Simulation summary

SOGGA predicts that MgSnSe2 (P4/nmm) has a ΔEf of -0.79 eV atom⁻¹. HSE06+D3(BJ) predicts that C18H10Cl2O2S2 (P-1) (remark: doubtful: it includes the strain energy of another functional's geometry) has a ΔEf of -0.12 eV atom⁻¹. vdW-DF-C09 gives BaAg2Ga (R-3m) a ΔEf of -0.26 eV atom⁻¹. r2SCAN+rVV10 predicts that Ti2Au2AlTl (P-4m2) has a ΔEf of -0.30 eV atom⁻¹.